DFT-r2SCAN predicts that Zr6CoBi2 (space group P-62m) has an energy given off on taking up H2 of 1.62 eV per molecule and a mass that the first step takes up as H2 of 0.46 %.